Task: estimate the DFT-r2SCAN result for a Ga atom (bonded to 4 O; 3.80 Å from the defect) at interstitial H (charge +1; as a hydroxyl; nearest metals Ga at 2.3 Å, Ga at 2.6 Å, In at 2.8 Å, In at 3.1 Å and In at 3.1 Å) in amorphous InGaZnO$_{4}$ quenched at 3 K/ps (remark: such values missed their lab check; a learned potential made the glass).
Answer: quadrupole coupling C_Q of ⁷¹Ga 19.5 MHz and field-gradient asymmetry η 0.85